Computed values

| Formula | Symmetry | Functional | Remark | E − E(Pbcn) [meV/atom] |
|---|---|---|---|---|
| rutile titanium dioxide | - | LDA | doubtful: it includes the strain energy of another functional's geometry | 9.43 |
| fluorite zirconia | - | LDA | doubtful: it includes the strain energy of another functional's geometry | -30.47 |
| carbon diselenide | Cmce, no. 64 | MS0 | doubtful: it includes the strain energy of another functional's geometry | -7.49 |
| cassiterite (tin dioxide) | - | MS-B86bl | - | -20.13 |